Relaxed structures from a DFT study of interstitial Zn near the interface of amorphous Al2O3 on amorphous InGa3Zn2O8

They can include metastable forms and reference structures, such as a clean host or a free molecule. Learned potentials proposed many of the starting structures, and made any amorphous part.

A periodic cell (Al52Ga30In10O158Zn21, charge +1, net moment 1 μB), relaxed in HSE06:
271
Lattice="11 0 0 0 11 0 0 0 25.3497" pbc="T T T"
Ga 8.479 4.077 0.236
O 7.95 9.361 0.193
O 0.281 9.899 0.29
In 2.587 3.965 0.477
Zn 3.555 0.68 0.681
O 5.651 7.149 0.681
Zn 7.666 0.337 0.801
Ga 5.547 5.186 0.973
Ga 3.499 7.376 0.982
Ga 9.627 9.097 0.955
O 9.075 5.589 1.125
O 5.901 3.161 1.242
O 3.705 5.516 1.221
In 0.101 6.206 1.234
O 1.567 7.758 1.163
O 9.03 2.914 1.54
O 2.983 2.3 1.643
Zn 10.972 2.877 1.604
O 0.369 0.991 1.715
O 3.318 10.072 1.675
Zn 1.466 9.725 1.915
O 9.019 10.561 2.141
O 6.3 0.304 2.175
O 0.88 4.449 2.247
O 9.943 7.817 2.287
Ga 6.07 2.043 2.642
O 4.006 7.842 2.743
O 6.035 5.492 2.785
Zn 8.379 6.409 2.785
O 7.291 7.999 3.029
Ga 10.328 0.398 3.156
Zn 8.74 3.596 3.299
Ga 5.674 7.261 3.322
Ga 2.857 2 3.438
Ga 3.9 9.83 3.405
In 7.315 9.991 3.498
O 0.404 9.847 3.588
O 0.988 6.702 3.764
O 7.332 2.385 3.918
O 4.674 2.502 3.852
Zn 4.823 4.549 3.914
Ga 10.77 8.071 3.938
O 2.89 0.311 4.046
Ga 1.314 4.792 4.028
O 10.011 1.871 4.254
O 8.721 5.204 4.278
Zn 2.838 7.111 4.26
O 5.45 9.738 4.379
O 1.787 2.941 4.535
O 3.135 5.2 4.638
O 8.687 10.659 4.931
O 2.997 8.881 4.981
O 5.2 7.183 5.132
Zn 1.669 10.315 5.109
Ga 8.315 1.486 5.229
Ga 5.456 2.399 5.586
O 5.909 4.197 5.61
O 10.06 7.979 5.587
O 0.539 4.698 5.753
Zn 10.675 2.939 5.866
Ga 4.654 8.815 5.944
O 6.643 1.107 6.103
In 7.811 4.96 6.177
Zn 4.826 5.829 6.399
O 8.743 2.837 6.496
In 2.436 3.852 6.497
Zn 10.761 6.309 6.576
O 4 2.379 6.722
In 9.101 9.505 6.675
O 0.66 10.263 6.694
O 4.545 10.399 6.977
O 7.074 9.107 7.186
O 0.936 2.484 7.422
O 9.198 5.694 7.446
Ga 6.323 10.769 7.387
O 1.361 7.015 7.452
O 6.334 5.935 7.632
Zn 1.512 0.637 7.688
O 3.655 5.032 7.72
O 4.247 7.988 7.726
Ga 0.899 8.716 7.76
O 8.785 0.199 8.066
Ga 4.394 1.862 8.437
O 10.132 8.761 8.383
In 7.996 2.192 8.463
Zn 2.913 6.666 8.649
Ga 3.866 9.715 8.635
O 6.083 1.126 8.687
In 6.181 7.756 8.747
O 3.102 0.66 8.859
Ga 5.434 4.764 8.931
O 2.077 9.352 8.979
O 7.106 3.945 9.138
Ga 0.348 2.7 9.197
Zn 8.752 5.121 9.212
O 9.632 3.202 9.508
O 5.476 9.638 9.616
O 0.21 0.833 9.677
O 4.455 3.226 9.659
Ga 9.51 7.815 9.807
Ga 9.527 10.936 9.772
O 1.598 3.886 9.854
O 4.878 6.245 9.925
O 7.801 7.172 9.917
O 10.161 6.197 10.308
Zn 1.864 10.958 10.299
Zn 6.234 0.223 10.547
O 8.16 1.006 10.553
O 2.305 6.82 10.723
Ga 3.06 3.261 10.844
O 9.714 9.4 10.884
In 0.772 5.333 11.178
O 2.936 9.8 11.373
O 2.367 1.689 11.55
In 9.088 2.663 11.577
Zn 7.629 6.277 11.703
Ga 4.223 6.382 11.665
Ga 2.171 8.284 11.904
O 3.503 4.614 12.044
O 5.209 0.994 12.054
O 10.957 3.475 12.076
O 8.128 4.46 12.167
O 5.893 6.966 12.363
Zn 3.532 0.188 12.543
O 10.152 1.057 12.73
Ga 9.776 8.919 12.669
Ga 0.949 1.491 12.784
O 8.36 7.777 12.931
O 0.552 8.232 12.898
O 3.382 7.453 13.064
O 0.699 5.55 13.27
Ga 6.02 1.893 13.37
O 7.867 2.05 13.508
Ga 6.616 8.265 13.482
O 1.821 0.002 13.555
O 5.926 3.687 13.76
Al 0.111 3.994 13.838
Al 7.784 4.062 13.844
Zn 4.063 4.248 13.799
O 6.602 10.068 13.838
O 1.221 2.651 14.127
Ga 9.039 0.722 14.182
Al 0.72 6.99 14.188
O 9.63 9.949 14.204
O 9.489 3.872 14.601
O 7.476 5.597 14.792
Al 3.662 7.518 14.868
O 5.466 1.394 15.127
O 4.154 5.746 15.114
O 10.29 7.279 15.142
O 5.766 7.654 15.109
O 3.307 9.321 15.162
Al 1.942 10.496 15.203
O 2.015 6.837 15.325
Al 6.405 10.891 15.354
O 3.256 3.482 15.558
Al 5.859 5.835 15.631
Al 9.947 8.982 15.643
Al 8.749 6.536 15.664
O 0.773 4.35 15.774
O 8.076 0.421 15.865
Al 1.516 2.546 15.885
Al 2.43 5.165 15.928
O 2.328 0.96 16.103
O 8.34 8.28 16.087
O 0.542 9.7 16.111
Al 4.805 2.767 16.161
O 10.742 2.014 16.403
Al 9.971 3.701 16.399
O 5.865 4.174 16.51
O 5.716 9.832 16.561
Al 6.651 8.276 16.711
Al 4.042 9.36 16.786
O 9.095 5.292 16.878
O 8.248 2.957 17.018
O 4.024 7.645 17.041
O 6.779 6.453 17.135
Al 7.434 4.503 17.303
Al 8.107 1.286 17.445
O 4.439 1.945 17.642
O 2.409 5.366 17.695
O 2.872 10.166 17.718
O 1.776 2.677 17.831
Al 2.795 1.051 17.92
Al 1.089 9.636 17.861
Al 0.084 1.909 18.206
O 10.552 3.766 18.235
Al 2.871 7.004 18.191
O 6.693 0.665 18.323
O 1.361 7.904 18.265
O 7.008 8.593 18.442
O 10.35 9.229 18.528
O 0.981 0.319 18.58
O 9.414 1.017 18.683
Al 1.343 4.29 18.688
Al 7.38 6.872 18.886
O 7.591 4.887 19.02
Al 9.535 5.038 19.146
Al 5.259 1.625 19.188
O 9.157 6.84 19.164
Al 10.831 7.57 19.23
Al 6.511 10.114 19.338
Al 9.566 10.409 19.535
O 0.292 5.681 19.595
O 3.492 1.02 19.676
O 4.862 9.422 19.655
O 3.582 6.837 19.776
O 6.084 6.504 20.029
O 0.474 2.161 20.072
O 6.107 2.969 20.123
O 2.274 4.118 20.22
O 8.04 10.111 20.305
Al 1.167 0.369 20.423
Al 6.297 4.781 20.516
O 5.785 0.518 20.61
Zn 9.614 2.23 20.578
Al 5.018 7.872 20.6
O 9.37 4.129 20.665
O 2.214 9.924 20.66
Al 3.937 10.575 20.703
Al 3.167 5.52 20.867
O 0.346 7.825 20.89
O 10.557 10.709 20.952
Al 1.551 2.93 21.402
O 4.633 4.72 21.419
Al 0.397 5.993 21.442
Al 6.561 1.871 21.49
Al 1.924 8.361 21.608
O 6.33 8.482 21.659
O 8.298 1.899 21.91
O 2.047 6.379 21.931
O 3.746 8.326 21.885
Al 7.627 9.508 21.927
O 1.407 1.131 22.001
O 7.266 4.985 22.088
O 0.501 4.113 22.264
Al 8.991 4.638 22.263
O 9.875 6.188 22.418
O 4.066 0.037 22.501
O 2.962 2.799 22.566
Al 10.613 10.096 22.625
O 9.178 9.014 22.651
Al 4.417 3.692 22.847
O 5.816 2.59 22.908
O 7.125 10.896 22.986
Al 2.752 1.078 23.091
O 1.026 9.106 23.081
Al 8.443 1.082 23.478
Al 6.631 5.81 23.522
O 5.029 6.335 23.451
Al 9.357 7.471 23.511
Al 4.324 7.9 23.48
Al 5.431 10.761 23.628
O 10.076 0.397 23.791
O 9.371 4.01 23.899
Al 0.166 3.953 23.989
O 7.7 7.124 24.031
O 5.456 9.106 24.214
O 2.148 0.552 24.622
O 4.327 3.683 24.605
O 2.978 8.009 24.6
O 7.64 1.813 24.847
Al 5.865 2.585 24.839
Al 1.187 8.455 24.789
O 5.111 0.925 24.888
O 6.797 4.628 24.881
O 1.045 5.118 24.948
O 10.468 7.673 24.85
O 0.477 2.544 24.966
Al 6.707 8.202 25.116
Al 0.466 0.739 25.207

A periodic cell (Al104Ga60In20O316Zn41, charge +2), relaxed in HSE06:
541
Lattice="11 11 0 -11 11 0 0 0 25.3497" pbc="T T T"
Ga -2.596 4.061 0.202
O -3.081 9.357 0.208
O 7.882 9.35 0.248
O 0.275 9.909 0.297
Ga -2.591 14.977 0.321
O 0.28 20.91 0.31
In 2.552 14.911 0.432
In 2.571 3.972 0.459
O -5.352 7.2 0.69
Zn -3.378 11.301 0.694
Zn -7.454 11.683 0.652
Zn 3.595 11.695 0.718
O 5.619 7.159 0.767
Zn 7.572 11.313 0.761
Ga -1.385 9.09 0.93
Ga 3.451 7.357 1.01
Ga -5.474 16.197 0.957
Ga 5.549 16.239 0.961
Ga 3.478 18.368 0.966
Ga -1.407 20.08 0.958
O -2.011 5.568 1.134
O -1.963 16.528 1.146
O 3.703 16.496 1.112
In 0.019 6.197 1.19
O 1.518 7.736 1.177
O 5.827 14.16 1.187
O 1.549 18.75 1.183
O 3.679 5.502 1.261
O -5.112 14.192 1.258
In 0.059 17.214 1.286
O -2.035 2.917 1.531
Zn -0.084 2.895 1.565
O -8.048 13.311 1.637
O -1.957 13.874 1.645
O 0.339 1.018 1.709
O -7.702 10.118 1.714
O 3.292 10.106 1.737
O 3.002 13.317 1.696
Zn -0.015 13.896 1.706
O 0.379 12.005 1.769
Zn -9.542 9.705 1.917
Zn 1.446 9.714 1.909
O -1.993 10.552 2.144
O 8.991 10.556 2.151
O -4.688 11.325 2.155
O 6.278 11.331 2.205
O 0.788 4.472 2.269
O -1.083 7.809 2.3
O 0.831 15.488 2.341
O -1.098 18.806 2.336
Ga -4.924 13.052 2.635
Ga 6.046 13.082 2.618
O -7.026 7.837 2.737
O -5 5.507 2.781
Zn -2.644 6.43 2.787
O 3.955 7.849 2.766
O -4.972 16.492 2.791
Zn -2.667 17.385 2.797
O -3.721 8.002 3.094
O 7.273 7.99 3.094
Ga 10.312 11.408 3.126
Ga -0.697 11.389 3.156
Zn -2.311 3.647 3.262
Ga -5.353 7.286 3.314
Ga 5.636 7.265 3.291
Ga -7.116 9.873 3.427
Ga -8.16 13.016 3.428
Zn -2.284 14.601 3.366
Ga 3.867 9.857 3.453
In -3.689 10.008 3.463
In 7.293 9.993 3.491
Ga 2.841 13.014 3.476
O 0.387 9.844 3.602
O 0.386 20.861 3.596
O 0.98 6.715 3.842
O -6.333 13.51 3.848
Ga -0.25 8.072 3.944
O 7.302 13.422 3.917
O 4.667 13.534 3.863
Zn -6.192 15.552 3.903
Zn 4.795 15.57 3.914
O 0.975 17.742 3.853
Ga 1.282 4.808 4.03
O -3.706 13.378 3.974
Ga -0.262 19.095 3.969
O -8.119 11.348 4.089
O 2.881 11.343 4.127
Ga 1.301 15.831 4.089
O -1.003 1.852 4.265
O -2.296 5.218 4.287
Zn 2.831 7.117 4.295
O -0.994 12.84 4.304
O -2.297 16.21 4.326
Zn 2.834 18.145 4.275
O -5.555 9.771 4.376
O 5.43 9.757 4.404
O 1.765 2.951 4.533
O 3.122 5.188 4.648
O 1.781 13.962 4.588
O 3.128 16.226 4.668
O -8.007 8.919 4.997
O 2.962 8.899 5.015
O -2.355 10.649 4.958
O 8.631 10.666 4.957
O -5.829 7.216 5.134
O 5.146 7.197 5.122
Zn -9.357 10.338 5.111
Zn 1.625 10.328 5.125
Ga 8.304 12.507 5.208
Ga -2.687 12.477 5.266
O -0.948 7.993 5.606
Ga -5.518 13.411 5.567
Ga 5.466 13.437 5.575
O -5.092 15.217 5.62
O 5.907 15.236 5.614
O -0.95 19.014 5.63
O 0.534 4.696 5.773
O 0.537 15.71 5.815
Zn -0.323 2.934 5.855
Ga -6.345 8.852 5.948
Zn -0.313 13.938 5.884
Ga 4.622 8.824 5.954
O 6.641 12.147 6.115
In -3.195 4.969 6.187
O -4.347 12.136 6.172
In -3.206 15.97 6.227
Zn 4.807 5.838 6.387
Zn 4.812 16.862 6.402
O -2.256 2.844 6.491
In 2.442 3.852 6.477
O -2.242 13.838 6.522
In 2.438 14.855 6.529
Zn -0.24 6.316 6.579
Zn -0.248 17.334 6.607
In -1.908 9.509 6.691
In 9.1 9.547 6.694
O 0.608 10.282 6.707
O -6.974 13.407 6.719
O 4.027 13.416 6.736
O 0.645 21.288 6.703
O -6.444 10.425 6.992
O 4.531 10.415 6.984
O -3.925 9.123 7.215
O 7.085 9.151 7.23
O 0.944 2.489 7.43
O -1.805 5.695 7.444
Ga -4.672 10.783 7.442
Ga 6.3 10.796 7.364
O 1.342 7.035 7.476
O 0.943 13.487 7.453
O -1.811 16.715 7.472
O 1.345 18.049 7.487
O -4.678 5.97 7.635
O -4.696 16.987 7.628
O 3.635 5.051 7.712
O -6.758 8.021 7.749
O 4.226 8.015 7.748
Zn -9.494 11.636 7.729
Zn 1.478 11.622 7.743
O 3.645 16.064 7.726
Ga 0.87 8.731 7.772
Ga 0.889 19.749 7.78
O -2.22 11.211 8.09
O 8.846 11.243 8.07
O -0.887 8.788 8.419
Ga -6.588 12.898 8.436
Ga 4.412 12.878 8.442
O -0.875 19.816 8.415
In -2.997 13.203 8.489
In 8.018 13.2 8.465
Ga -7.131 9.746 8.647
Ga 3.852 9.742 8.647
Zn 2.896 6.673 8.672
O 6.099 12.135 8.689
O -4.911 12.155 8.729
Zn 2.912 17.695 8.673
In -4.821 7.776 8.769
In 6.162 7.787 8.766
O -7.88 11.702 8.862
O 3.113 11.691 8.864
Ga -5.581 15.798 8.919
Ga 5.437 15.791 8.928
O -8.931 9.426 8.973
O 2.048 9.428 8.953
O -3.888 3.961 9.084
O -3.9 14.978 9.051
Ga 0.358 2.726 9.204
Zn -2.244 5.146 9.221
Ga 0.345 13.734 9.224
Zn -2.228 16.12 9.244
O -1.361 3.212 9.515
O -1.376 14.209 9.53
O -5.504 9.682 9.608
O 5.457 9.657 9.633
O 4.467 14.254 9.649
O 0.24 0.856 9.687
O 0.22 11.856 9.672
O -6.545 14.266 9.653
Ga 9.565 10.948 9.778
Ga -1.459 10.958 9.79
O 1.603 14.925 9.846
Ga -1.505 18.851 9.827
O 1.599 3.913 9.86
O -6.12 6.267 9.929
O 4.851 6.264 9.931
O -3.195 7.206 9.932
Ga -1.489 7.861 9.872
O -3.21 18.209 9.918
O -0.846 6.22 10.302
Zn -9.082 11.02 10.339
Zn 1.883 11.002 10.329
O -0.837 17.236 10.299
Zn 6.253 11.229 10.548
O 8.186 12.014 10.543
Zn -4.757 11.258 10.591
O -2.818 12.03 10.573
O 2.257 6.84 10.72
O 2.296 17.867 10.712
Ga 3.067 14.296 10.832
Ga 3.067 3.295 10.852
O -1.259 9.455 10.921
O -1.276 20.427 10.906
In 0.753 5.352 11.201
In 0.782 16.393 11.182
O -8.01 9.827 11.37
O 2.926 9.793 11.366
O -8.599 12.711 11.549
O 2.393 12.708 11.515
In -1.882 2.652 11.604
Zn -3.309 6.318 11.743
Ga 4.24 6.388 11.693
In -1.887 13.644 11.661
Zn -3.357 17.292 11.705
Ga 4.269 17.396 11.691
Ga 2.151 8.287 11.931
Ga 2.204 19.319 11.919
O 5.233 11.989 12.046
O -0.063 14.586 12.041
O 3.533 15.634 12.025
O -0.026 3.487 12.077
O -2.835 4.475 12.149
O 3.496 4.632 12.062
O -5.727 12.053 12.09
O -2.89 15.469 12.126
O -5.064 6.967 12.361
O 5.911 6.972 12.357
Zn 3.585 11.147 12.55
Zn -7.38 11.191 12.579
O -0.799 1.045 12.745
Ga -1.207 19.941 12.701
Ga 0.995 1.494 12.803
Ga -1.229 9.078 12.754
O -0.757 12.126 12.792
Ga 1.031 12.515 12.805
O -2.623 7.878 12.917
O 0.541 8.285 12.933
O -2.62 18.788 12.913
O 0.579 19.268 12.912
O 3.396 7.459 13.051
O 3.424 18.481 13.052
O 0.608 5.595 13.277
O 0.778 16.604 13.28
Ga -4.861 12.895 13.434
Ga 6.057 12.875 13.37
Ga 6.634 8.244 13.51
Ga -4.381 8.289 13.491
O -9.112 11.017 13.547
O 7.903 13.022 13.475
O 1.886 11.029 13.557
O -3.012 13.148 13.623
O -5.054 14.698 13.729
O 5.963 14.676 13.702
Al -3.206 4.087 13.827
Zn 4.087 4.215 13.813
O -4.513 10.074 13.806
O 6.588 10.052 13.825
Al -3.207 15.109 13.829
Al 0.134 15.06 13.797
Zn 4.085 15.203 13.775
Al 0.105 4.011 13.858
O 1.35 13.791 14.029
O 1.236 2.676 14.121
Al 0.661 7.026 14.22
O 9.631 9.947 14.243
Ga 9.087 11.737 14.222
Al 0.755 18.032 14.221
O -1.33 10.07 14.296
Ga -1.6 12.004 14.542
O -1.527 3.841 14.595
O -1.476 15.09 14.566
O -3.51 5.623 14.764
O -3.543 16.616 14.8
Al -7.285 7.534 14.876
Al 3.657 7.501 14.87
O 4.184 16.737 15.05
O 4.149 5.734 15.105
O -5.239 7.649 15.096
O 5.762 7.636 15.116
O 3.32 9.306 15.136
O 5.481 12.384 15.113
O -0.747 7.315 15.196
O -7.67 9.328 15.162
Al -9.024 10.507 15.206
Al 1.95 10.47 15.205
O -5.507 12.402 15.153
O -0.685 18.272 15.17
O 2.002 6.821 15.294
Al -4.551 10.881 15.343
Al 6.408 10.869 15.346
O 2.064 17.841 15.33
O 3.293 14.46 15.513
O 3.252 3.476 15.568
Al -5.128 5.831 15.607
Al -2.288 6.565 15.72
Al -1.092 9.033 15.715
Al -5.151 16.816 15.66
Al -2.22 17.483 15.678
Al -1.046 19.973 15.697
O 0.75 4.35 15.761
O -0.459 12.944 15.841
Al 1.482 13.53 15.812
Al 1.503 2.551 15.888
Al 2.421 5.159 15.92
O -2.928 11.392 15.899
O 8.07 11.414 15.861
O 0.82 15.31 15.876
Al 2.513 16.152 15.88
O -2.712 8.306 16.101
O 0.563 9.683 16.101
O -8.672 11.982 16.094
O 2.282 11.958 16.072
O -2.662 19.237 16.08
O 0.573 20.704 16.079
Al -6.211 13.742 16.204
Al 4.804 13.749 16.157
O -0.285 1.996 16.375
Al -1.066 3.679 16.401
Al -1.116 14.621 16.358
O 5.715 9.809 16.545
O -5.169 15.164 16.535
O 5.872 15.16 16.465
O -5.272 9.842 16.553
Al 6.654 8.245 16.712
Al -4.396 8.273 16.744
Al 4.043 9.339 16.771
Al -6.939 9.388 16.795
O -1.934 5.269 16.883
O -2.824 13.913 16.92
O -1.935 16.232 16.915
O -2.782 2.935 17.029
O 3.994 7.623 17.02
O -6.907 7.667 17.033
O -4.221 6.437 17.125
O -4.243 17.418 17.168
Al -3.595 4.485 17.314
Al -3.6 15.449 17.352
Al -2.938 12.255 17.463
Al 8.081 12.261 17.454
O 4.386 12.946 17.627
O 2.642 16.322 17.622
O 2.377 5.351 17.683
O -8.111 10.22 17.691
O 2.856 10.154 17.668
O -6.594 12.964 17.707
O 1.731 2.674 17.823
O 1.628 13.606 17.771
Al 1.121 20.656 17.835
Al 1.07 9.613 17.852
Al 2.725 12.022 17.915
Al -8.225 12.07 17.942
Al 0.043 1.881 18.198
O -0.497 3.729 18.228
Al 2.848 6.986 18.186
O -0.576 14.535 18.195
Al 2.918 17.997 18.163
O 1.343 7.884 18.254
O 6.657 11.641 18.312
O -4.357 11.67 18.34
O 1.471 18.987 18.259
O 6.972 8.582 18.433
O -0.704 9.176 18.43
Al 1.283 15.369 18.386
O -0.651 20.205 18.417
O -4.064 8.564 18.481
O -1.543 11.903 18.493
Al 0.022 12.869 18.548
O -10.044 11.311 18.568
O 0.981 11.267 18.613
Al 1.306 4.279 18.68
O 9.388 11.964 18.668
O 0.24 16.782 18.676
Al -3.67 6.857 18.923
Al -3.639 17.868 18.902
O -3.48 4.873 19.029
Al -1.424 16.102 18.965
Al -0.16 18.494 19.047
Al -1.505 5.018 19.14
O -3.35 15.79 19.073
O -1.904 17.898 19.097
O -1.887 6.813 19.168
Al -0.206 7.556 19.198
Al 5.216 12.582 19.161
Al 6.491 10.083 19.344
Al -5.746 12.631 19.251
Al -4.55 10.116 19.386
Al 9.556 10.334 19.498
Al -1.465 10.399 19.456
O 0.25 5.642 19.566
O -6.22 9.415 19.633
O 3.511 11.964 19.639
O 4.852 9.363 19.662
O -7.623 12.014 19.724
O 3.557 6.796 19.764
O 3.547 17.846 19.79
O 6.06 6.439 20.008
O 0.428 2.135 20.067
O -4.956 6.496 20.097
O 6.047 13.937 20.117
O 2.014 15.288 20.1
O 2.242 4.09 20.209
O 0.603 12.985 20.246
O -4.892 13.926 20.201
O 8.031 10.047 20.301
O -2.984 10.181 20.255
Al -9.85 11.337 20.416
Al 1.094 11.24 20.507
Al -4.697 15.722 20.527
Al 6.21 15.751 20.525
Zn -1.402 2.232 20.602
Al 4.992 7.806 20.599
Al -6.001 7.903 20.625
O 2.236 9.845 20.63
O -5.279 11.504 20.608
O 5.777 11.463 20.597
O -1.689 4.131 20.672
O -8.864 9.853 20.663
Al 3.927 10.528 20.676
Al -7.133 10.55 20.703
O -1.09 15.759 20.698
O 0.344 7.772 20.846
Al 3.049 16.548 20.846
O 0.243 18.567 20.782
Al 3.139 5.488 20.862
O -0.492 10.527 20.872
O 10.541 10.62 20.928
Al 1.458 14.062 21.273
Al 1.513 2.911 21.391
O 4.614 4.722 21.434
Al 0.358 5.986 21.415
Al 6.55 12.819 21.445
O 4.477 15.64 21.408
Al 1.829 19.229 21.548
Al 1.891 8.312 21.616
O -4.66 8.645 21.599
Al -4.325 12.782 21.601
Al 0.166 16.841 21.577
O 6.31 8.396 21.666
O 2.01 6.32 21.934
O 3.723 8.222 21.899
O -7.32 8.3 21.875
Al 7.62 9.411 21.919
Al -3.346 9.695 21.92
O 8.269 12.834 21.89
O 1.909 17.318 21.946
O -9.645 12.116 21.997
O -2.618 13.42 21.987
O -3.667 15.959 22.044
O -3.81 4.954 22.086
Al -2.016 15.248 22.128
O 0.442 4.092 22.247
Al -2.064 4.697 22.254
O 1.134 11.534 22.295
O 2.843 13.48 22.267
O -1.166 6.237 22.398
O 0.564 15.013 22.418
O 4.035 10.942 22.502
O -6.996 11.032 22.501
Al -0.27 10.322 22.648
O -8.09 13.803 22.585
O -1.841 19.885 22.649
Al -0.443 21.012 22.603
O -1.827 9.201 22.745
Al 4.259 14.435 22.692
O -3.932 11.204 22.776
Al -6.61 14.678 22.843
O 5.749 13.48 22.855
O -5.215 13.6 22.933
O -1.099 16.925 22.878
O 7.12 10.804 22.991
O 0.966 8.994 23.093
Al 2.619 11.86 23.071
Al -8.298 12.076 23.079
O 0.939 19.977 23.052
O -5.979 6.462 23.441
Al -4.424 5.836 23.491
O 5.063 6.284 23.521
Al -1.657 7.586 23.456
Al 4.303 7.826 23.492
Al -6.707 8.008 23.476
Al -5.547 10.867 23.543
Al 8.407 12.02 23.459
Al -4.319 16.77 23.478
Al 5.413 10.7 23.614
Al -2.213 12.78 23.601
Al -1.677 18.381 23.617
O 10.034 11.321 23.773
O -1.686 4.053 23.887
O -0.899 11.612 23.944
Al 0.107 3.938 23.965
O -3.313 7.141 23.98
O -1.625 14.604 23.972
Al 0.144 15.008 24.089
O -3.348 18.111 24.091
O 5.41 9.056 24.223
O -5.514 9.2 24.156
O 4.154 14.497 24.444
O 2.957 7.957 24.626
O -8.031 8.097 24.632
O -8.884 11.568 24.625
O -6.704 14.695 24.615
O 2.183 11.56 24.716
Al 1.152 8.431 24.787
O 7.614 12.815 24.808
Al 5.792 13.548 24.78
Al -5.159 13.612 24.833
Al 1.152 19.45 24.8
O 0.372 2.52 24.94
O -4.292 4.641 24.851
O -0.602 7.678 24.886
O 5.159 11.846 24.916
O -5.882 11.938 24.897
O -3.385 12.91 24.921
O -4.196 15.612 24.876
O 0.997 5.082 24.954
Al -4.316 8.221 25.048
O 1.004 16.2 25.024
O -0.615 18.733 24.974
Al 6.655 8.178 25.136
O 0.651 13.648 25.111
Al 0.428 0.727 25.196
Al 0.493 11.791 25.264
